HSE06 run on WNb (Fd-3m, cubic) finished: E_form = -0.06 eV per atom
PBEsol run on SrZrN₂ (R-3m, rhombohedral) finished: calculated E_gap = 0.18 eV
HSE06 run on Cs2NaAlF6 (Fm-3m) finished: calculated E_gap = 9.20 eV
r²SCAN run on Ti₄NbCo (P4/mmm, tetragonal), [001], [100] shear strain component = +6.75% (remark: without LO-TO splitting) finished: ω_max(Γ) = 309 1/cm
PBEsol run on K2I3Cl (P-1) (remark: doubtful) finished: directional harmonic mean hole mass ⟨1/mh*⟩⁻¹ = 0.695 m_e
HSE12s run on La2Pd2PBiO2 (P4mm), at 10 GPa finished: calculated E_gap = 0.00 eV
r²SCAN run on Ba₂ZnAgN (P4/mmm, tetragonal) finished: E_form = -0.28 eV per atom
HISS run on SrRhGa (P4/nmm, tetragonal), +1.5% equibiaxial strain in (001) finished: lowest optical-branch frequency at the BZ center (negative for an imaginary mode) = 92.27 1/cm
PBEsol+DMFT run on Zr₂TiTe₆ (R-3, rhombohedral) finished: maximum long-time d-shell magnetic moment in the paramagnetic phase = 0.104 μ_B, maximum short-time (τ = 0) d-shell moment = 1.526 μ_B, quasiparticle mass enhancement = 1.070
PBEsol+DMFT run on ordered Sr₀.₅Ca₀.₅Rh₂Sn₂ (Cmmm, orthorhombic) finished: maximum long-time d-shell magnetic moment in the paramagnetic phase = 0.048 μ_B, maximum short-time (τ = 0) d-shell moment = 1.136 μ_B, quasiparticle mass enhancement = 1.067
r²SCAN run on ordered Mo₂.₅W₀.₅Co (P-4m2, tetragonal) finished: E_form = 0.11 eV per atom
PET-OMAD-S+D3(BJ) (machine-learned potential) run on CuAlI₄ (I-4, tetragonal) finished: lowest optical-branch frequency at the BZ center (negative for an imaginary mode) = 48.98 1/cm
r2SCAN+SOC run on Ga4N3As (P3m1) finished: volume = 13.8 Å³/atom
BEEF-vdW run on WFeCoSi (F-43m, cubic) (remark: without LO-TO splitting) finished: ω_max(Γ) = 288 1/cm
r2SCAN+SOC run on Cr₂O (P-3m1, trigonal), at the lattice parameters of V₂O finished: density of states N(E) averaged over approximately EF ± 0.2 eV = 0.741 states/eV per atom, max. atomic spin moment ms = 2.141 μ_B, magnitude of the largest atomic orbital magnetic moment = 0.023 μ_B
PBEsol run on In₅GaP₅As (P3m1, trigonal) finished: lowest optical-branch frequency at the BZ center (negative for an imaginary mode) = 31.85 1/cm
HSE06 run on Cs₂RbNi₃H₉ (R-3m, rhombohedral) finished: E_form = -0.07 eV per atom
PET-OMAD-S (machine-learned potential) run on Pb₃ZnSTeSe₂ (Amm2, orthorhombic) finished: E_form = -0.41 eV per atom
rev-vdW-DF2 run on In2PdNi (P4/mmm), +6.75% shear strain between [001] and [100] finished: density of states N(E) averaged over approximately EF ± 0.2 eV = 0.417 states/eV per atom, average Fermi velocity = 7.664 10⁵ m/s, strain energy = 13.00 meV per atom, σ_shear = 3.851 GPa
r²SCAN run on CuZn₃Te₄ (P-43m, cubic), +2% (110) biaxial strain, out-of-plane dimension fixed finished: average distance from each atom to its closest neighbor = 2.621 Å, d_min(Te–first shell) = 2.591 Å, maximum first-shell Te–neighbour separation r_max = 2.674 Å
PBEsol run on Ga5Al3N8 (R3m) (remark: without LO-TO splitting) finished: ω_max(Γ) = 811 1/cm
AK13 run on Na₄ZnAs₂ (R-3m, rhombohedral) finished: ε∞ (isotropic average) = 4.139, orientationally averaged refractive index in the long-wavelength limit = 2.034
r²SCAN run on Ag₂YInI₆ (R3, rhombohedral) finished: E_form = -0.98 eV per atom
r²SCAN run on Ca2AsCl (P4/mmm) finished: lowest optical-branch frequency at the BZ center (negative for an imaginary mode) = 88.25 1/cm
r2SCAN+rVV10 run on ZnN₂ (C2/m, monoclinic) finished: volume = 13.4 Å³/atom
r²SCAN run on cubic MnZrF₆, +1% equibiaxial strain in (001) finished: volume = 17.7 Å³/atom
r²SCAN run on ordered CsMg₀.₅Cd₀.₅As (P-4m2, tetragonal) finished: volume = 31.5 Å³/atom
PBEsol+D3(BJ) run on Ca3BPO3 (P63/mmc) finished: bulk modulus B0 = 76 GPa
r²SCAN run on CaScAu₂Ga₂ (P-3m1, trigonal), external pressure of 8 GPa finished: density of states N(E) averaged over approximately EF ± 0.2 eV = 0.354 states/eV per atom
PBEsol run on AlLaZnIn2 (I4mm) finished: elastic modulus C33 = 118.9 GPa, elastic modulus C44 = 41.67 GPa, orientationally averaged unscreened plasma frequency = 3.385 eV, unscreened plasma energy in the basal plane = 3.709 eV, Drude ħω_p (c-axis component) = 2.622 eV, product of resistivity and electron mean free path, averaged over directions = 29.05 10⁻¹⁶ Ω m²
r²SCAN run on SrB₂S₄ (Cccm, orthorhombic) finished: E_form = -1.12 eV per atom
TPSS run on Sc₂NbVO₇ (Cm, monoclinic) finished: magnetic moment per atom = 0.18 μB per atom